Calculated properties

Within r²SCAN, ScNiPt6 in P4/mmm is found to have a Bader volume averaged over Sc sites of 8.9 Å3, a Bader volume averaged over Ni sites of 10.1 Å3 and a Bader volume averaged over Pt sites of 16.9 Å3.
Ti3InSe6 in P-3m1 was studied in r²SCAN+rVV10, where its centroid of the occupied Se 4p PDOS (E_F = 0) equals -3.29 eV.
YNiRu2B in P4/mmm was studied in r²SCAN, where its intensity reflection coefficient at 450 nm equals 50 %, its intensity reflection coefficient at 550 nm equals 53 %, its intensity reflection coefficient at 633 nm equals 52 % and its intensity reflection coefficient at 650 nm equals 52 %.
Al3RhZr2 in P63/mmc was studied in r²SCAN, where its g(E_F) equals 0.60 per eV per atom.
Within r²SCAN, Ga3IrY2 in P63/mmc is found to have an average Y Bader charge of 1.52 e, an average Ir Bader charge of -1.83 e and an average Ga Bader charge of -0.40 e.
Within r²SCAN, Sn2Zr6Si in P-62m is found to have a D(E_F) with spin-orbit interaction of 0.38 per eV per atom.
Within r²SCAN, TaBi2LiS6 in R3 is found to have a Bader volume averaged over Li sites of 3.8 Å3, a Bader volume averaged over Bi sites of 23.0 Å3, a Bader volume averaged over Ta sites of 12.2 Å3 and a Bader volume averaged over S sites of 28.7 Å3.
SnFe13La6 in I4/mcm was studied in r²SCAN, where its D(E_F) with spin-orbit interaction equals 0.78 per eV per atom.
Within r²SCAN, Ir3RuTh2Si4 in P-4m2 is found to have an unscreened Drude plasma frequency ħω_p of 3.52 eV, a smallest principal Drude plasma energy ħω_p of 1.55 eV, a lowest plasmon excitation energy of 17.67 eV, a total solar absorptance of an opaque surface of 49 %, a luminous transmittance of a 10 nm thick film of 27 % and a bandwidth of hyperbolic dispersion of 0.00 eV.
Al4ZnBa3 in Pmmn was studied in r²SCAN, where its color coordinate L* equals 77, its colour parameter a* equals -2, its b* (CIELAB color) equals 2 and its metric chroma C*_ab equals 3.
NiNbP8 in P-31c was studied in r²SCAN, where its ρλ product along the least favorable axis equals 33.6 ×10⁻¹⁶ Ω m² and its transport spin polarization P_t equals -35 %.
Pd5MgSi in P4/mmm was studied in r²SCAN, where its formation energy equals -0.60 eV/atom.
PdNaIO6 in P312 was studied in r²SCAN, where its EFG tensor eigenvalue V_zz for Na equals -0.53 ×10²¹ V/m², its η_Q(Na) equals 0.00, its abs(C_Q) for Na equals 1.34 MHz, its highest NQR transition frequency for Na equals 0.668 MHz, its EFG tensor eigenvalue V_zz for I equals 6.12 ×10²¹ V/m² and its η_Q(I) equals 0.00.
Within HSE06, WHfMn2O8 in Cmmm is found to have a largest absolute integrated magnetization in any Mn atomic sphere of 3.35 μB.
Within r²SCAN, the 193Ir Mössbauer spectrum of Al4IrRhSr2 in Amm2 is found to have an Ir Mössbauer shift δ (w.r.t. Ir metal) of 1.20 mm/s.
Within r²SCAN+rVV10, Sr3Br5Cl in P2/m is found to have a m_e* of 0.39 m_0.